DFT results

Within HISS, BaCuSbSe3 (P21/m) is found to have an electron band mass of 0.28 mₑ.
Se substituting for S (next to 4 Ni) in CoNi5S8 (F-43m) (6.25% Se) was studied in HSE06, where its density of states within about 0.4 eV of the Fermi energy equals 0.302 states/eV per atom.
A neutral Fe-site vacancy (V_Fe) (site 2 of 3) in ScFeAl (Amm2) (36 atoms/cell) was studied in r²SCAN, where its density of states within about 0.4 eV of the Fermi energy equals 0.631 states/eV per atom, its spin polarization near the Fermi level equals -26.97 %, its net spin magnetization integrated over the cell equals 17.35 Bohr magnetons and its maximum spin magnetic moment on a single atom equals 2.533 Bohr magnetons.
The (101) facet of ordered Rb2S0.5Se0.5 (P4/mmm) (slab thickness = 18.0 Å) was studied in MS0, where its VBM depth below vacuum equals 3.04 eV.
Within HSE06, the (010) surface of La5YSb6 (C2/m) (20.4 Å film) is found to have a density of states within about 0.2 eV of the Fermi energy of 0.127 states/eV per atom.
Within HSE06, the (001) facet of BaPdSn (P213) (slab thickness = 10.6 Å) is found to have a work function Φ of 3.23 eV.
Within r²SCAN+rVV10, Mn3FeB2C2 (Pm) is found to have a volume of 8.5 Å^3/atom.
A neutral Zr-on-Hf antisite (Zr_Hf) in HfZr2 (P6/mmm) (36 atoms/cell) was studied in r²SCAN, where its average nearest-neighbor outward relaxation at the defect site equals 0.007 Å and its maximum change in position of a host atom equals 0.007 Å.
Within HSE06, a neutral H interstitial in SrZrCu10 (Pmmm) (24-atom cell, from the pure elements) (remark: doubtful: it includes the strain energy of another functional's geometry) is found to have a formation enthalpy of -0.34 eV.
Within r²SCAN, the (11-20) facet of MnFe2Ni (P3m1) (slab thickness = 6.1 Å) (remark: doubtful: the cells may differ in a second way, such as a distortion that only some of them made, so their differences needn't come from the stated change) is found to have a work function Φ of 3.81 eV.
The (11-20) facet of NaAcPo2 (R-3m) (slab thickness = 7.2 Å) was studied in r²SCAN, where its electron affinity (EA) equals 2.92 eV.
Within r²SCAN+D3(BJ)-ATM, a Se substitutional on N (Se_N) (site 2 of 2) in AuAgC4N4 (P2/c) (1/16 substitution) is found to have a ΔE_sub of 2.05 eV.